Simulation summary

1. gaseous NbCl4(NEtMe)⁺, doublet, cation of: tetrachloro(ethylmethylamido)niobium: ωB97X-D3(BJ) (remark: the ion is at best metastable) maximum Cl-Nb-N angle 130 degrees